Simulation summary

crystal & symmetry & case & method & remark & result & experiment \\
\hline
HfZrSe4 & C2/m & sheet, 1 layer & HSE06@PBE & - & ionization energy 5.91 eV & - \\
ZrTi$_3$S$_5$O$_3$ & Amm2 & - & PBE & - & mean distance from S to its 3 nearest neighbours 2.466 Å & - \\
PtCu & P4mm & (110)-oriented surface, 7.7 Å thick layer & PBE & doubtful: it includes the strain energy of another functional's geometry & surface energy 1.71 J/m2 & - \\
CoAu$_3$Cu$_2$Sn$_6$ & P$\bar{3}$m1 & (10$\bar{1}$0)-oriented surface, 7.2 Å thick layer & PBEsol & - & mean distance to the nearest neighbour 2.619 Å; distance between the film's outermost nuclei 6.291 Å; shortest distance between two atoms 2.480 Å & - \\
ordered Sn$_{0.5}$Ge$_{0.5}$SSe & Pm & atomically thin sheet, 1 monolayer & r2SCAN & doubtful: it includes the strain energy of another functional's geometry & energy of formation -0.29 eV/atom & - \\
ordered Na$_{0.5}$Li$_{0.5}$NO$_3$ & R$\bar{3}$ & - & PBEsol & - & static permittivity 6.2 & - \\
CuAl3 & C2/m & neutral Cu-on-Al antisite (next to 9 Al and 3 Cu), 48-atom cell, Cu-rich & LDA & doubtful: it includes the strain energy of another functional's geometry & defect formation energy -0.23 eV & - \\
PbAl2HfO6 & P-3m1 & (11-20) surface, 7.0 Å film & HSE06 & - & electron affinity 2.55 eV & - \\
Sb2Se2Te & R3m & sheet, 3 layers & PBE+D3(BJ) & - & cleavage energy 0.49 J/m2 & - \\
GaSBr & Pmmn & - & LDA & - & volume 21.6 Å³/atom & - \\
AgTe$_2$Se & I4/mmm & - & PBE & - & density of states within about 0.4 eV of the Fermi level 0.425 states/eV per atom; highest zone-centre vibration of the computed cell 131.5 cm⁻¹ & - \\
2-manganese tetraphosphide & P$\bar{1}$ & (010)-oriented surface, 5.4 Å thick layer & PBEsol & doubtful & work function 5.24 eV & - \\
indium(II) sulfide & P6$_3$/mmc & atomically thin sheet, thickness of 4 layers & PBE+D3(BJ) & - & ionization energy 5.92 eV & - \\
ordered Mg$_2$Sn$_{0.5}$Si$_{0.5}$O$_4$ & F$\bar{4}$3m & O-site P (next to 1 Si), 12.5% P substitution & HSE06 & - & calculated gap between filled and empty levels 0.000 eV; net spin moment of the cell 0.997 μB; largest spin moment on one atom 0.383 μB & - \\
WGeSi & Cmcm & (010)-oriented surface, 16.1 Å thick layer & PBE & - & work function 4.30 eV & - \\
CoPt & R$\bar{3}$m & (11$\bar{2}$0)-oriented surface, 6.6 Å thick layer & PET-OMat-S (machine-learned potential) & - & surface energy 2.18 J/m2 & - \\
vacancy-ordered double perovskite Cs2WCl6 & Fm-3m & (110) surface, 14.3 Å film & vdW-DF-C09 & - & density of states within about 0.2 eV of the Fermi level 1.495 states/eV per atom & - \\
GeSiO4 & P-421m & (100) surface, 4.4 Å film & MACE-MPA-0 (machine-learned potential) & - & surface energy 0.33 J/m2 & - \\
beta-gallia & C2/m & - & PBEsol & - & calculated band gap 2.27 eV & band gap = 4.9 eV (monoclinic) \\
ordered Rb$_{0.5}$K$_{0.5}$CuO$_2$ & Amm2 & (010)-oriented surface, 4.7 Å thick layer & MACE-MPA-0+D3(BJ) (machine-learned potential) & - & surface energy 0.36 J/m2 & - \\
Bi$_3$SbTe$_6$ & Cm & atomically thin sheet, thickness of 2 layers & PBE+D3(BJ) & - & cleavage energy 0.46 J/m2 & - \\
AgAl$_3$ & - & (010)-cut slab, film thickness ~12 Å, {110}-oriented with respect to the parent cubic axes, Ni in place of the outermost Ag & PBE & - & mean distance to the nearest neighbour 2.604 Å; height between the outermost atoms 9.646 Å; distance from a replaced site to the nearest atom of the rest of the film 2.308 Å & - \\
Ru11Rh & Amm2 & neutral Ru vacancy (site 7 of 8), 36-atom cell, Ru-rich & MACE-MPA-0 (machine-learned potential) & - & defect formation energy 2.74 eV & - \\
PdAu$_2$Cu$_5$ & P4/mmm & Au-site Hg (next to 12 Cu), 25% Hg substitution & vdW-DF-cx & - & density of states within about 0.4 eV of the Fermi level 0.264 states/eV per atom & - \\